First-principles data

When Rh3Pb7 (Im-3m, no. 229) is calculated with a learned potential, quasi-harmonic to first order, on a structure that the potential relaxed and DFT didn't, the linear thermal expansion coefficient αc at room temperature calculated with a machine learning interatomic potential is 14.9 ppm/K. We ran r2SCAN on Hf2Ti3Ta (P-6m2) and found that its magnetization M is 0.1 Bohr magnetons per atom. When LiSr2CuP2 (Pmmn, no. 59) is calculated with r2SCAN (remark: without LO-TO splitting), the highest-frequency Γ mode without LO–TO splitting is 448 cm^-1. When LiYCu2O4 (P4/mmm, no. 123) is calculated with r2SCAN, harmonic, the lowest optical phonon frequency ω_opt(Γ) in r2SCAN (< 0 if imaginary) is -114 cm^-1, the frequency of the top phonon branch at Γ at the r2SCAN level, ignoring LO-TO splitting is 626 cm^-1, the minimum r2SCAN phonon frequency at cell-doubling zone-boundary points (negative if imaginary) is -141 cm^-1, the frequency of the leading phonon instability in r²SCAN (negative, 0 if no mode is unstable) is -141 cm^-1 and the maximum phonon frequency (r2SCAN) is 640 cm^-1.